formula, space group, case, functional, remark, HSE06 VBO for holes coming from cubic SiC [eV], minimum band offset relative to cubic SiC at the most stable surface (HSE06) [eV]
cubic MgPb2TeO6, #225, (110) surface, "band alignment (HSE06, as a correction to r²SCAN)", about 1.2 eV less on a face of like energy; the crystal distorts in a learned potential, 0.41, 0.41